| formula | space group | case | theory | remark | E_vac − EF [eV] |
|---|---|---|---|---|---|
| RhIr2 | - | (001)-oriented film, about 11 Å thick, with Au for the outermost Rh | DFT-LDA | - | 5.8 |
| Po | Pm-3m | (311) surface, 7.0 Å film | r2SCAN meta-GGA | - | 4.8 |
| AuYbSb(10-10) | P63mc, No. 186 | 12.1 Å film | r2SCAN meta-GGA | - | 4.2 |
| AgMg2Ca3(110) | P4/mmm, No. 123 | 10.5 Å film | HSE06 hybrid DFT | - | 3.0 |
| CoHf3Ge2(001) | Pnma, No. 62 | 10.3 Å film | r2SCAN meta-GGA | - | 4.2 |
| Co3IrRu(010) | Imm2, No. 44 | 7.1 Å film | r2SCAN meta-GGA | doubtful | 4.6 |
| V3Ti(100) | P4/nmm, No. 129 | 8.9 Å film | HSE06 hybrid DFT | - | 3.5 |
| iridium monoboride(100) | P4/nmm, No. 129 | 4.3 Å film | GGA-PBEsol | - | 5.2 |
| Cr4V5(110) | I4/mmm, No. 139 | 12.3 Å film | r2SCAN meta-GGA | - | 4.9 |
| ZrScSe(110) | P4/nmm, No. 129 | 10.7 Å film | r2SCAN meta-GGA | - | 3.7 |
| AgBaSb(100) | I41md, No. 109 | 7.1 Å film | GGA-PBEsol | - | 3.3 |
| SrPd2ZnAl | I-4m2 | (100) surface, 4.2 Å film | rev-vdW-DF2 | - | 3.6 |